We ran r2SCAN+U on Na2CoF4 (Pbam) and found that its largest spin moment within a sphere is 2.62 μB, its mean spin splitting in the top 1 eV of filled states is 0.001 eV, its mean spin splitting in the bottom 1 eV of empty states is 0.002 eV and its best other order less best altermagnet is 0.1 meV per magnetic atom.
We ran r2SCAN+U on Ca2Cu(Te2O4F2)(TeO3)2 (P-1) and found that its largest spin moment within a sphere is 0.70 μB.
We ran r2SCAN on Nb3Mn8Si (niobium manganese silicide) (P3m1) and found that its largest spin moment within a sphere is 2.76 μB.
We ran r2SCAN on intermetallic BaCo6Ga12 (R-3m) and found that its largest spin moment within a sphere is 0.79 μB.
When La3Al2TiO9 (lanthanum aluminum titanium oxide) (C2/m) is calculated with r2SCAN+U, the largest spin moment within a sphere is 0.63 μB.
When TlMnIO6 (P312) is calculated with r2SCAN, the largest spin moment within a sphere is 2.48 μB.
When ZnCoF6 (zinc cobalt fluoride) (R-3) is calculated with r2SCAN+U, the largest spin moment within a sphere is 0.93 μB.
When AgPbF4 (silver lead fluoride) (I4/mcm) is calculated with r2SCAN, the largest spin moment within a sphere is 0.56 μB and the best other order less best altermagnet is -5.2 meV per magnetic atom.